Zr₅Sb₃ in P6₃/mcm
functional: LDA
density of states within about 0.4 eV of the Fermi level: 0.872 states/eV per atom

Au₃Cu₂, (001) slab, about 13 Å thick ({111} on the underlying tetragonal axes), with Pd for the outermost Au
functional: vdW-DF3-opt2
work function: 4.99 eV

La₂YGa₃N₆ in C2
functional: vdW-DF
mean electron effective mass: 0.95 m_e

Ti₁₀PdPt in C2/m
functional: r2SCAN
volume: 16.4 Å³/atom

AuAg₂In in I4/mmm
functional: PBEsol
remark: without LO-TO splitting
highest zone-center phonon frequency: 153 cm-1

YRhP in I41md
functional: HISS
computed band gap: 0.00 eV

CaLa₂RhS₂O₄ in P1̄
functional: r2SCAN
density of states within about 0.4 eV of the Fermi level: 0.223 states/eV per atom
spin polarisation near the Fermi level: -66.92 %
largest spin moment on one atom: 0.576 μB

Zr₃PtNiAuZn₃ in P3, scandium substitutional on zirconium (Sc(Zr)), 1 in 9
functional: HSE06
density of states within about 0.4 eV of the Fermi level: 0.491 states/eV per atom

BaPdP in P2₁3, sulfur substitutional on phosphorus (S(P)), 1 in 16
functional: r²SCAN+D3(BJ)+SOC
remark: doubtful: it includes the strain energy of another functional's geometry
substitution energy: -0.74 eV

VNi₃(100) slab in Pmmn, 8.1 Å film
functional: r2SCAN
surface energy: 2.47 J/m2

Cu₂SnTeS₂ in Cc
functional: PBEsol
density: 5.505 g/cm³
mean distance to the nearest neighbour: 2.359 Å
lattice constant a: 6.856 Å
lattice constant b: 11.91 Å
lattice constant c: 6.856 Å
β of the conventional cell: 109.5 °

PtFeO2, (11-20) film, about 8 Å thick (on the ordered crystal's own axes), with Cr for the outermost Fe
functional: HSE03
largest spin moment on one atom: 2.520 μB

Al5Ge in Cmmm, neutral Ge-on-Al antisite (site 1 of 3), 36-atom cell
functional: HSE06
density of states within about 0.4 eV of the Fermi level: 0.350 states/eV per atom

CdHgZn2Se4 in Pm
functional: Stillinger-Weber (force field)
volume: 25.2 Å³/atom

La₂VPt₃Si₄ in P4̄m2, zinc substitutional on silicon (Zn(Si)) (site 2 of 3), 1 in 16
functional: HSE06
remark: doubtful
net spin moment of the cell: 10.51 μB

La₃Cu(100) slab in Imm2, 3.6 Å film
functional: HSE06
work function: 2.86 eV

Hf3V2S10 in C2/m, sheet, 1 layer
functional: r²SCAN+D3(BJ)
net magnetic moment: 0.13 μB/atom

InAl₂ in P3̄m1
functional: SCAN
density of states within about 0.4 eV of the Fermi level: 0.405 states/eV per atom

Ga₇P₄As₃ in Cm, neutral antisite arsenic on the gallium sublattice (As(Ga)) (site 7 of 7), 42-atom cell, from the pure elements
functional: MACE-MPA-0+D3(BJ) (machine-learned potential)
formation energy: 1.70 eV

RuNiSi, (001) slab, about 10 Å thick (on the ordered crystal's own axes)
functional: r2SCAN
density of states within about 0.2 eV of the Fermi level: 0.888 states/eV per atom

TiAl2 in I41/amd, Ge substituting for Al (next to 6 Al and 6 Ti), 1 in 16
functional: r2SCAN
lattice constant a: 3.940 Å
lattice constant c: 24.21 Å
mean distance from the doped site to its 12 nearest neighbours: 2.833 Å
change in volume per atom: -0.308 %

BaCa3Sr2Fe2O12 in P-4
functional: PBEsol
remark: doubtful: the cell and its end members may not have kept one structure
energy of mixing from Ba2SrFeO6 and Ca2SrFeO6 in the I4/m structure: 7.082 meV/atom

Rh₂Cu₃Ni₃Pd₄ in I4/mmm
functional: PET-OMat-S (machine-learned potential)
bulk modulus: 170 GPa

MgZn₃Si₂O₈ in Imm2, neutral antisite silicon on the zinc sublattice (Si(Zn)) (4-fold site), 28-atom cell
functional: DD-r²SCANH
computed gap between filled and empty levels: 3.100 eV